{"formula": "(10-10) Fe₃Co₂Pt surface", "sg": "#164", "case": "t_film = 7.0 Å", "xc": "HSE06", "remark": "doubtful: it includes the strain energy of another functional's geometry", "surface energy γ [J/m^2]": 2.23}
{"formula": "(010) AgCdGaTe₃ surface", "sg": "#8", "case": "t_film = 4.4 Å", "xc": "WC", "ionization potential (IP) [eV]": 5.09}
{"formula": "(10-11) KRuO₃ surface", "sg": "#166", "case": "t_film = 4.5 Å", "xc": "r2SCAN", "average nearest-neighbor distance [angstrom]": 2.022, "separation of the film's two opposite outermost atomic planes [angstrom]": 4.008, "shortest interatomic contact [angstrom]": 1.747}
{"formula": "(10-10) Ti₂TaZn₆ surface", "sg": "#191", "case": "t_film = 6.3 Å", "xc": "r2SCAN", "electron work function [eV]": 4.81}
{"formula": "(100) CdZn₂Te₃ surface", "sg": "#36", "case": "t_film = 6.6 Å", "xc": "LDA", "remark": "doubtful: it includes the strain energy of another functional's geometry", "surface energy γ [J/m^2]": 0.43}
{"formula": "Sc3HfC2S2", "sg": "P3m1", "case": "(11-20) surface, 8.5 Å film", "xc": "HISS", "theoretical bandgap [eV]": 0.00}
{"formula": "V3Ga2N", "sg": "P4132", "case": "Cl substituting for N, 1 in 4", "xc": "mBEEF", "DOS within ~0.4 eV of EF [states/eV per atom]": 0.668}
{"formula": "Ag3Cu2Al2", "sg": "R3m", "case": "(11-20) surface, 7.0 Å film", "xc": "HLE17", "electron work function [eV]": 4.69}
{"formula": "W₂AgCuAl₈", "sg": "#149", "xc": "PBEsol", "DOS within ~0.4 eV of EF [states/eV per atom]": 0.496}
{"formula": "Hf₂Ta₂CN₃", "sg": "#164", "case": "vanadium dopant on a tantalum site, substitution level 1/8", "xc": "optPBE-vdW", "DOS within ~0.4 eV of EF [states/eV per atom]": 0.339}
{"formula": "YCo₃Ga₂", "sg": "#191", "xc": "PBEsol", "DOS within ~0.4 eV of EF [states/eV per atom]": 1.008, "spin polarization P close to the Fermi level [%]": -28.56, "max. atomic spin moment ms [μB]": 0.709}
{"formula": "LiLuSTe", "sg": "#156", "xc": "AM05", "harmonic mean of the directional hole effective masses [m_0]": 0.330}